Calculated properties

Compound & Symmetry & System & Method & Remark & Result \\
\hline
ruthenium monosilicide (RuSi) & Pm$\bar{3}$m & lithium interstitial migration & RPBE on r²SCAN geometries & not checked against measurements & 3D migration barrier 0.39 eV; dissolution energy of Li at the rate-limiting saddle point (reference: bulk lithium) 5.18 eV; ΔE (true interstitial − most stable form, on a host atom's site) 0.34 eV; direct interstitial hopping barrier (no intermediate substitutional configuration) 0.19 eV \\
diffusion of the pair of substitutional P and a vacancy on Al sites along the coincidence interface of Al3Sc(111) with Ti-terminated TiN(111) & - & 1:4 supercell match, relative rotation 0°, with the strain (-3.4% and -3.4%) applied to TiN & r²SCAN & this method missed its lab check; an idealized interface & diffusion barrier along [10$\bar{1}$] 1.57 eV; diffusion barrier along [$\bar{1}$2$\bar{1}$] 1.57 eV; excess migration barrier over bulk for the easiest direction 0.28 eV; migration barrier in the easiest direction minus the bulk's, plus the segregation energy -0.32 eV \\
diffusion of the interstitial H in bulk NiSi2 & - & - & PBEsol & the same calculation in r2SCAN missed its lab check & migration activation energy 0.41 eV \\
diffusion of the pair of substitutional P and a vacancy on Ni sites along the coincidence interface of NiAl(110) with Si-terminated 3C-SiC(111) & - & 10:14 supercell match, relative rotation 10.9°, with the strain (1.4% and -0.6%) applied to SiC & PBEsol & the same calculation in r2SCAN missed its lab check; an idealized interface & diffusion barrier along [001] 3.00 eV \\
cobalt disilicide (CoSi$_2$) & Fm$\bar{3}$m & vacancy-assisted platinum migration, starting from Pt_Si + V_Si, lowest-energy pair with Pt moved to the Co site & optB86b-vdW on r²SCAN geometries & not checked against measurements; a structure wasn't relaxed in its final electronic state; an upper bound; activation energies built on it missed their lab check & 3D migration barrier 1.74 eV; energy of the highest solute–vacancy exchange transition state above the lowest-energy solute–vacancy pair 1.67 eV \\
cubic gallium(III) phosphide & - & germanium interstitial migration, path: the lowest for long-range travel, charge 0 & HSE06 & not checked against measurements & migration barrier E$_m$ 0.98 eV \\
titanium silicocarbide (Ti$_3$SiC$_2$) & P6$_3$/mmc & vacancy-assisted antimony migration, Si-site substitutional–vacancy pair, vacancy also on the Si site & RPBE on r²SCAN geometries & not checked against measurements; activation energies built on it missed their lab check & barrier to migration parallel to the (001) plane 0.72 eV; energy of the highest solute–vacancy exchange transition state above the lowest-energy solute–vacancy pair 0.72 eV \\
molybdenum phosphide (MoP) & P$\bar{6}$m2 & vacancy-assisted bismuth migration, P-site substitutional–vacancy pair, vacancy also on the P site & RPBE on r²SCAN geometries & not checked against measurements; activation energies built on it missed their lab check & barrier to migration parallel to the (001) plane 2.43 eV; upper bound on the 3D migration barrier 3.41 eV; energy of the highest solute–vacancy exchange transition state above the lowest-energy solute–vacancy pair 2.43 eV \\